SrTa2O6 (space group P4/mmm) by r2SCAN, of the electrons alone => refractive index 2.171, birefringence Δn 0.011
cubic BeF2 (space group I-43m) by r2SCAN, of the electrons alone => refractive index 1.233, birefringence Δn 0.000 [expt.: BeF2 (amorphous): refractive index 1.275 (at 589 nm)]
triclinic Ca2NiSbO6 (space group P-1) by PBEsol+U, of the electrons alone, at long wavelengths => refractive index 3.138, birefringence Δn 0.991
rhombohedral PbCO3 (space group R3m) by r2SCAN, of the electrons alone, at long wavelengths => refractive index 2.020, birefringence Δn 0.307 [expt.: PbCO3 (cerussite, Pnma): refractive index 1.986 (single crystal, at 589 nm, mean of the principal indices), size of the birefringence 0.274 (single crystal, natural gem mineral)]
tetragonal SrLu2BeO5 (space group I4/mcm) by r2SCAN, of the electrons alone => refractive index 2.017, birefringence Δn 0.076
monoclinic Rh2O3 (space group C2/m) by r2SCAN, of the electrons alone, at long wavelengths => refractive index 3.183, birefringence Δn 0.539
rhombohedral Na3LaBr6 (space group R3) by r2SCAN, of the electrons alone, at long wavelengths => refractive index 1.713, birefringence Δn 0.001
rhombohedral KSc(CO3)2 (space group R-3) by HSE06, of the electrons alone, at long wavelengths => refractive index 1.609, birefringence Δn 0.227
rhombohedral YOF (space group R-3m) by HSE06+D3, of the electrons alone, at long wavelengths => refractive index 1.763, birefringence Δn 0.057 [expt.: YOF (orthorhombic): refractive index 1.76 (at 589 nm)]
tetragonal Sn2ClF7 (space group P4mm) by r2SCAN, of the electrons alone, at long wavelengths => refractive index 1.542, birefringence Δn 0.051
Na2Ca2ThO5 (space group C2/m) by r2SCAN, of the electrons alone => refractive index 1.848, birefringence Δn 0.118
monoclinic CuC4N3 (space group C2/c) by r2SCAN, of the electrons alone, at long wavelengths => refractive index 1.956, birefringence Δn 0.571
tetragonal ordered Cs0.5Rb0.5Cl (space group P4/mmm) by r2SCAN, of the electrons alone, at long wavelengths => refractive index 1.639, birefringence Δn 0.001
monoclinic Li3BN2 (space group C2/m) by r2SCAN, of the electrons alone => refractive index 1.904, birefringence Δn 0.302
orthorhombic RbK2AuSi4 (space group Pmmn) by r2SCAN, of the electrons alone, at long wavelengths => refractive index 2.873, birefringence Δn 1.454